With r²SCAN+rVV10, we obtain for amorphous In<sub>25.9</sub>Si<sub>5.8</sub>Sn<sub>3.9</sub>Zn<sub>3.1</sub>O<sub>61.3</sub> (remark: a learned potential made the glass; this method failed its lab check; its conductivities tend to be low) a Allen-Feldman thermal conductivity (100 K) of 0.410 W/(m K), a Allen-Feldman thermal conductivity (150 K) of 0.534 W/(m K), a Allen-Feldman thermal conductivity (200 K) of 0.617 W/(m K), a Allen-Feldman thermal conductivity (250 K) of 0.674 W/(m K), a Allen-Feldman thermal conductivity (400 K) of 0.760 W/(m K) and a Allen-Feldman thermal conductivity (500 K) of 0.786 W/(m K). With r²SCAN+rVV10, we obtain for amorphous Zr64Y36 oxide (remark: a learned potential made the glass; this method failed its lab check; its conductivities tend to be low) a Allen-Feldman thermal conductivity (600 K) of 1.16 W/(m K). With r²SCAN+rVV10, we obtain for a-Sb14Sn10Te76 (remark: a learned potential made the glass; this method failed its lab check; its conductivities tend to be low) a Allen-Feldman thermal conductivity (100 K) of 0.149 W/(m K), a Allen-Feldman thermal conductivity (150 K) of 0.155 W/(m K), a Allen-Feldman thermal conductivity (200 K) of 0.157 W/(m K), a Allen-Feldman thermal conductivity (250 K) of 0.158 W/(m K), a Allen-Feldman thermal conductivity (400 K) of 0.159 W/(m K) and a Allen-Feldman thermal conductivity (500 K) of 0.159 W/(m K). With r²SCAN+rVV10, we obtain for a-Si0.89Al0.11OxNy (N/(N+O) = 0.85) (remark: a learned potential made the glass; this method failed its lab check; its conductivities tend to be low) a Allen-Feldman thermal conductivity (600 K) of 1.78 W/(m K). With r²SCAN+rVV10, we obtain for a-Si0.62Al0.31B0.07O1.81 (remark: a learned potential made the glass; this method failed its lab check; its conductivities tend to be low) a Allen-Feldman thermal conductivity (100 K) of 0.426 W/(m K), a Allen-Feldman thermal conductivity (150 K) of 0.597 W/(m K), a Allen-Feldman thermal conductivity (200 K) of 0.717 W/(m K), a Allen-Feldman thermal conductivity (250 K) of 0.806 W/(m K), a Allen-Feldman thermal conductivity (400 K) of 0.963 W/(m K) and a Allen-Feldman thermal conductivity (500 K) of 1.02 W/(m K). Calculations on amorphous Ta74Ge17Ti9 oxide with r²SCAN+rVV10 (remark: a learned potential made the glass; this method failed its lab check; its conductivities tend to be low) yield a Allen-Feldman thermal conductivity (100 K) of 0.356 W/(m K), a Allen-Feldman thermal conductivity (150 K) of 0.473 W/(m K), a Allen-Feldman thermal conductivity (200 K) of 0.555 W/(m K), a Allen-Feldman thermal conductivity (250 K) of 0.614 W/(m K), a Allen-Feldman thermal conductivity (400 K) of 0.719 W/(m K) and a Allen-Feldman thermal conductivity (500 K) of 0.754 W/(m K). With r²SCAN+rVV10, we obtain for amorphous Si50La33Ti17 oxide (remark: a learned potential made the glass; this method failed its lab check; its conductivities tend to be low) a Allen-Feldman thermal conductivity (600 K) of 0.800 W/(m K). With r²SCAN+rVV10, we obtain for a-Ge33Te67 (remark: a learned potential made the glass; this method failed its lab check; its conductivities tend to be low) a Allen-Feldman thermal conductivity (600 K) of 0.140 W/(m K). With r²SCAN+rVV10, we obtain for a-Si–N–H (68 at.% Si, 12 at.% N and 20 at.% H, mass density 2.154 g cm⁻³) (remark: a learned potential made the glass; this method failed its lab check; its conductivities tend to be low) a Allen-Feldman thermal conductivity (600 K) of 0.665 W/(m K). With r²SCAN+rVV10, we obtain for a-Y0.39Hf0.38La0.23OxNy (N/(N+O) = 0.45) (remark: a learned potential made the glass; this method failed its lab check; its conductivities tend to be low) a Allen-Feldman thermal conductivity (100 K) of 0.417 W/(m K), a Allen-Feldman thermal conductivity (150 K) of 0.545 W/(m K), a Allen-Feldman thermal conductivity (200 K) of 0.635 W/(m K), a Allen-Feldman thermal conductivity (250 K) of 0.697 W/(m K), a Allen-Feldman thermal conductivity (400 K) of 0.791 W/(m K) and a Allen-Feldman thermal conductivity (500 K) of 0.818 W/(m K). Calculations on a-As26S31Se43 with r²SCAN+rVV10 (remark: a learned potential made the glass; this method failed its lab check; its conductivities tend to be low) yield a Allen-Feldman thermal conductivity (100 K) of 0.126 W/(m K), a Allen-Feldman thermal conductivity (150 K) of 0.133 W/(m K), a Allen-Feldman thermal conductivity (200 K) of 0.136 W/(m K), a Allen-Feldman thermal conductivity (250 K) of 0.138 W/(m K), a Allen-Feldman thermal conductivity (400 K) of 0.140 W/(m K) and a Allen-Feldman thermal conductivity (500 K) of 0.140 W/(m K). With r²SCAN+rVV10, we obtain for a-La0.59Si0.3Al0.11O1.65 (remark: a learned potential made the glass; this method failed its lab check; its conductivities tend to be low) a Allen-Feldman thermal conductivity (600 K) of 0.729 W/(m K). Calculations on a-Ge13Sb25Se42Si20 with r²SCAN+rVV10 (remark: a learned potential made the glass; this method failed its lab check; its conductivities tend to be low) yield a Allen-Feldman thermal conductivity (100 K) of 0.132 W/(m K), a Allen-Feldman thermal conductivity (150 K) of 0.140 W/(m K), a Allen-Feldman thermal conductivity (200 K) of 0.143 W/(m K), a Allen-Feldman thermal conductivity (250 K) of 0.145 W/(m K), a Allen-Feldman thermal conductivity (400 K) of 0.147 W/(m K) and a Allen-Feldman thermal conductivity (500 K) of 0.148 W/(m K). Calculations on amorphous In52Sn48 oxide with r²SCAN+rVV10 (remark: a learned potential made the glass; this method failed its lab check; its conductivities tend to be low) yield a Allen-Feldman thermal conductivity (100 K) of 0.430 W/(m K), a Allen-Feldman thermal conductivity (150 K) of 0.568 W/(m K), a Allen-Feldman thermal conductivity (200 K) of 0.664 W/(m K), a Allen-Feldman thermal conductivity (250 K) of 0.731 W/(m K), a Allen-Feldman thermal conductivity (400 K) of 0.835 W/(m K) and a Allen-Feldman thermal conductivity (500 K) of 0.867 W/(m K). Calculations on amorphous In71Zn29 oxide with r²SCAN+rVV10 (remark: a learned potential made the glass; this method failed its lab check; its conductivities tend to be low) yield a Allen-Feldman thermal conductivity (600 K) of 0.911 W/(m K). Calculations on amorphous Ti45Zn31Ba15Ta9 oxide with r²SCAN+rVV10 (remark: a learned potential made the glass; this method failed its lab check; its conductivities tend to be low) yield a Allen-Feldman thermal conductivity (600 K) of 0.908 W/(m K).